Task: estimate the PBE result for an O-for-N substitution (ON) in a sheet of BN (1 of 16 replaced) (remark: doubtful: it includes the strain energy of another functional's geometry).
Answer: substitution energy 1.7 eV

Q: What does HSE06 give for ordered AlP0.5As0.5 (R3m)?
A: The calculated smallest direct gap is 3.017 eV.